First-principles data

r²SCAN gives PrMgGe (112) in P4/nmm, #129 a surface energy of 0.9 J/m2.
r²SCAN+rVV10 gives ZrAsTe (011) in Immm, #71 a work function of 5.1 eV.
r²SCAN gives Sr3GdRhO6 in R-3c, #167 a volume of 14 Å³/atom.
r²SCAN gives KPd5Pb3 in P4/mmm, #123 a volume of 22 Å³/atom.
r²SCAN predicts that dilithium cyanamide in I4/mmm, #139 has a magnetic moment of 0.0 μB/atom.
PBE predicts that α-moly disilicide (103) in I4/mmm, #139 has a surface energy of 2.2 J/m2.
VASP (RPBE) predicts that Ir3Ru on Ru(0001) at a strain of −1.2%, a temperature of 85 °C and a pressure of 10000 Pa has a lowest exchange energy with the second layer of 0.33 eV, a barrier of O + H of 1.22 eV and a log10 of the cleaning time in seconds of 4.40.
learned potential, on a structure that it relaxed and DFT didn't predicts that La2Rh2In (001) in P4/mbm, #127 has an adsorption energy of N by a learned potential, which relaxed the structure of -1.56 eV.
r²SCAN predicts that YNi4Ge2 in P42/mnm has a density of 7.99 g/cm³, an energy above competing phases of 28 meV/atom, a cohesive energy of 4.87 eV/atom and a states at Fermi level of 0.82 per eV per atom.
r²SCAN predicts that Sr3PO4N in P63mc, #186 has a magnetic moment of 0.0 μB/atom.
r²SCAN predicts that Ba3Sc4O9 in R-3m, #166 has a volume of 14 Å³/atom.
r²SCAN+rVV10 gives Zn2GaSe3Br in P1, #1 a formation energy of -0.8 eV/atom.
r²SCAN predicts that sodium hexafluoroniobate(V) in R-3, #148 has a volume of 17 Å³/atom.
r²SCAN predicts that Na2CdS2 in Ibam, #72 has a volume of 24 Å³/atom.
VASP (PBEsol with hybrid band edges) gives WSe2 doped to 10^20 cm⁻³ with niobium, grown at 675 °C in 10^−0.5 bar of hydrogen with the anion chemical potential a fraction 0.6 of the way from the anion-poor to the anion-rich limit, and subsequently annealed at 650 °C a log10 of the holes per cm³ of 19.28, an acceptor level of 0.139 eV and a supersaturation of -0.290 eV.
Our DFT code (r²SCAN) predicts that 10^16.75 cm⁻³ P-doped ZnTe from growth at 700 °C and anion share 0.2 has a log10 of the holes per cm³ of 17.15 and a supersaturation of -1.22 eV.